Calculated properties

| Crystal | Symmetry | Case | Method | Result |
|---|---|---|---|---|
| trigonal Mo₄S₇Se | P3m1 | -3% (0001) biaxial strain | PBE+D3(BJ) | lattice parameter a 3.069 Å; lattice constant c 24.57 Å; D_calc 5.696 g cm⁻³; mean nearest-neighbour distance 2.391 Å; minimum first-shell distance around S 2.375 Å; distance from sulfur to the furthest atom in its first coordination sphere 2.383 Å |
| hexagonal AuCo₄In₃ | P-6m2 | P = 2.5 GPa | DFT-PBEsol | lattice parameter a 2.861 Å; lattice constant c 17.89 Å; D_calc 10.17 g cm⁻³; mean nearest-neighbour distance 2.555 Å; minimum first-shell distance around In 2.734 Å; distance from indium to the furthest atom in its first coordination sphere 2.861 Å |